Computed values

Task: estimate the rev-vdW-DF2 result for Sr2ZnO2Cl2 [C2/m].
Answer: theoretical lowest direct band-gap energy E_dir 4.006 eV

Task: estimate the r²SCAN-L result for C6H9N3S2 [P21] (+2.4% biaxial strain in the (001) plane).
Answer: theoretical lowest direct band-gap energy E_dir 2.141 eV

Task: estimate the DFT-PBEsol result for MgZn6Se5Te2 [R3m] (+0.8% biaxial strain in the (0001) plane).
Answer: theoretical lowest direct band-gap energy E_dir 0.245 eV

Task: estimate the DFT-HSE06 result for Be2HgZnTeSe3 [Cm] (+1.6% (001) biaxial strain, out-of-plane dimension fixed).
Answer: theoretical lowest direct band-gap energy E_dir 1.402 eV

Task: estimate the TPSSh result for Mg4Sn3GeSb8 [P1].
Answer: theoretical lowest direct band-gap energy E_dir 0.970 eV

Task: estimate the DD-RSH-CAM result for C14H4I6N4 [P-1].
Answer: theoretical lowest direct band-gap energy E_dir 3.473 eV

Q: What does rev-vdW-DF2 give for LiNCO [R-3]?
A: The theoretical lowest direct band-gap energy E_dir is 4.871 eV.

Task: estimate the DFT-PBEsol result for lead orthosilicate [Pnma] (at 5 gigapascals).
Answer: theoretical lowest direct band-gap energy E_dir 2.993 eV

Q: What does TPSSh give for ZrPtS4 [P2/m]?
A: The theoretical lowest direct band-gap energy E_dir is 1.643 eV.

Q: What does vdW-DF give for InAl3BP5 [Cm]?
A: The theoretical lowest direct band-gap energy E_dir is 1.236 eV.

Task: estimate the DFT-r2SCAN result for SrLu2HfO6 [R-3] (in the SrLa2HfO6 lattice).
Answer: theoretical lowest direct band-gap energy E_dir 3.718 eV

Q: What does DFT-HSE06 give for K4Na2SbBi [P-6m2] (-3.6% uniaxial strain along [1-100], other dimensions held)?
A: The theoretical lowest direct band-gap energy E_dir is 0.596 eV, the ΔE vs. the undeformed cell is 4.866 meV atom⁻¹ and the σ_uniaxial (tensile > 0) is -1.317 GPa.